First-principles data

GGA-PBEsol gives PtZr26P27 in Fm-3m a formation energy of -1.4 eV per atom.
HSEsol gives Hg8Sr8OS15 in P1 a formation energy of -1.3 eV per atom.
r2SCAN+U+rVV10 gives VTiO4 in Pc a formation energy of -2.9 eV per atom.
r²SCAN gives IrRu2 in Cmcm a formation energy of -0.1 eV per atom.
r²SCAN predicts that CuNiEr in Imma has a formation energy of -0.3 eV per atom.
B3LYP predicts that Cu2GeO3 in Cc has a formation energy of -1.1 eV per atom.
DFT-LDA gives ytterbium dodecaboride (YbB12) in Fm-3m a formation energy of -0.2 eV per atom.
r²SCAN gives TiCaN2 in P4/nmm a formation energy of -1.6 eV per atom.
r2SCAN+rVV10 predicts that H5BNCl in Cmc2_1 has a formation energy of -0.5 eV per atom.
r²SCAN gives In5Zr2Mg in P4/mmm a formation energy of -0.3 eV per atom.
r²SCAN predicts that NiSi3P4 in I-42m has a formation energy of -0.3 eV per atom.
r2SCAN+rVV10 predicts that AgBi24Te23Se24 in P1 has a formation energy of -0.3 eV per atom.